First-principles data

Formula; System; Functional; Remark; Result
W_3 cluster on fluorinated α-Al2O3(0001) (15.3 bridging F/nm²); lowest flat-lying form; r2SCAN+rVV10; the flat form isn't level; "shortest W-W distance within the cluster 2.24 Å; shortest distance to a surface F atom 2.58 Å; net Bader charge on the cluster 0.09 e; net Hirshfeld spin moment on the cluster 0.1 μB; adhesion energy against the free cluster frozen in this shape (positive if bound) 0.42 eV"
W(OH)F4(ads) on Si-terminated WSi2(112), tetragonal phase; -; rev-vdW-DF2; "this method missed its lab check; some starts fell apart, so it may be short-lived"; formation energy (against W(s), HF(g), H2O(g) and H2(g)) -3.44 eV